We ran GGA-PBEsol on a cell of 16 CaO formula units in the NaCl structure with 4 Be substituting for Ca (1 SQS cell, stress = 0) (remark: not checked against measurements) and found that its energy relative to 0.75 rock-salt CaO + 0.25 wurtzite BeO is 286.3 meV per formula unit.